Calculated properties

PBEsol predicts that a neutral Pd-on-In antisite defect (PdIn) in Pd2Au3In3 [P31m, no. 157] (24-atom simulation cell, with respect to the elemental phases) has a defect formation energy of 0.6 eV.
HSE06 gives VNi3 [P63/mmc, no. 194] an elastic constant C33 of 411.6 GPa, an elastic constant C44 of 72.30 GPa, a Poisson's ratio (Hill average) of 0.310, a longitudinal speed of sound in a polycrystal of 6.559 km/s, a transverse speed of sound in a polycrystal of 3.442 km/s and an elastic Debye temperature of 518.8 K.
HSE12 gives a neutral W vacancy defect (VW) (site 3 of 3) in W3Si5C8 [Cm, no. 8] (32-atom simulation cell) a density of states within about 0.4 eV of the Fermi level of 0.106 states/eV per atom.
rev-vdW-DF2 predicts that a TaRh2(010) slab [Cmmm, no. 65] (slab thickness = 17.9 Å) has a work function of 5.0 eV.